DFT results

Formula; Space group; Case; Theory; Remark; Result
C34H42N6NiS4; P-1; -; HSE06+D3(BJ); -; calculated lowest direct band-gap energy E_dir 1.318 eV
monoclinic WCo2; C2/m; -; DFT (r2SCAN); -; average DOS within approximately ±0.2 eV of the Fermi level 1.011 states/eV per atom
monoclinic AgAuI4; C2/m; -; SOGGA11; -; "optical reflectivity at a wavelength of 589 nm 12.96 %; index of refraction n for 589 nm light 1.354; Im(ñ) at 589 nm 0.825; index of refraction n for 193 nm light 1.887; Im(ñ) at 193 nm 1.637"
rhombohedral ZnSnN2; R3m; started as R3m; r2SCAN+D3(BJ); -; atomic volume 13.5 Å³/atom
monoclinic Co3PdNi4; C2/m; +2% biaxial strain in the (100) plane; AM05; -; "average DOS within approximately ±0.2 eV of the Fermi level 1.232 states/eV per atom; spin polarization near the Fermi level -74.25 %; largest atomic spin magnetic moment 1.735 μ_B"
rhombohedral HgCdSTe; R3m; -1% biaxial strain in the (0001) plane; DFT (r2SCAN); without LO-TO splitting; top zone-centre optical mode 257 1/cm
Ru6CoNi3; P4mm; on the lattice of Fe6CoNi3; DFT-PBEsol; -; "average DOS within approximately ±0.2 eV of the Fermi level 1.110 states/eV per atom; spin polarization near the Fermi level -2.07 %; largest atomic spin magnetic moment 0.582 μ_B"
CaPbSn2O6; Pmm2; -; DFT (r2SCAN); -; formation energy -1.99 eV per atom
Mn3Nb2Ru3; Cmmm; -; DFT (r2SCAN); -; atomic volume 14.9 Å³/atom
orthorhombic AuAg4; Immm; -; r2SCAN+rVV10; -; calculated energy gap 0.00 eV
triclinic C14H18Br2At2N2; P-1; -; r2SCAN+rVV10; doubtful; average electron effective mass 4.68 m_0
orthorhombic TiV4Mo; Cmmm; -; DFT (r2SCAN); -; "average DOS within approximately ±0.2 eV of the Fermi level 1.198 states/eV per atom; G_VRH 55.19 GPa; VRH Young's modulus 150.6 GPa; Poisson's ratio (Voigt–Reuss–Hill average) 0.365; longitudinal sound speed in the polycrystalline material 6.181 km/s; polycrystalline shear wave velocity 2.853 km/s"
trigonal Na2MnF6; P-31m; spins ferromagnetic; DFT (r2SCAN); -; "a-axis length 5.296 Å; cell parameter along the c axis 4.537 Å; density ρ 3.238 g cm⁻³; average distance from each atom to its closest neighbor 1.917 Å"
monoclinic SbCl5; P2_1/c; at 4 GPa; rVV10; doubtful: two programs disagree under rVV10; directionally averaged hole effective mass (harmonic mean) 2.488 m_0
tetragonal AgCu; P4/mmm; -; hybrid DFT (HSE06); -; "average DOS within approximately ±0.2 eV of the Fermi level 0.223 states/eV per atom; average electron speed at the Fermi level 15.01 10⁵ m/s"
trigonal RhAgNiAl5; P3m1; at 4 GPa; hybrid DFT (HSE06); -; atomic volume 14.7 Å³/atom